Computed values

r²SCAN gives ZrAu3Zn [C2/m] a real part of the relative permittivity at 633 nm of 2.9 and an imaginary part of the relative permittivity at 633 nm of 23. r²SCAN gives Ti4Ta2Mo [P-1] a real part of the relative permittivity at 633 nm of -3.3 and an imaginary part of the relative permittivity at 633 nm of 20. r²SCAN predicts that LaPdAl3 [I-4m2] has a real part of the relative permittivity at 633 nm of 2.5 and an imaginary part of the relative permittivity at 633 nm of 17. r²SCAN gives CaAgAl2 [R-3m] a real part of the relative permittivity at 633 nm of -8.3 and an imaginary part of the relative permittivity at 633 nm of 19. r2SCAN+rVV10 gives Sr7Sb3O2 [I4/mmm] a real part of the relative permittivity at 633 nm of 6.0 and an imaginary part of the relative permittivity at 633 nm of 0.24. r²SCAN gives La2AuIn2 [C2/m] a real part of the relative permittivity at 633 nm of -0.10 and an imaginary part of the relative permittivity at 633 nm of 19. r²SCAN gives YSc2In [I-4m2] a real part of the relative permittivity at 633 nm of -3.5 and an imaginary part of the relative permittivity at 633 nm of 19. r²SCAN predicts that Fe3Zn5 [Cmmm] has a real part of the relative permittivity at 633 nm of -3.9 and an imaginary part of the relative permittivity at 633 nm of 13.